crystal & symmetry & case & theory & near-Fermi-level density of states (DOS, window half-width ≈ 0.2 eV) [states/eV per atom] \\
\hline
ordered Zr$_{0.5}$Ti$_{0.5}$Te$_{2}$ & C2/m, no. 12 & under 2 GPa & rVV10 & 0.407 \\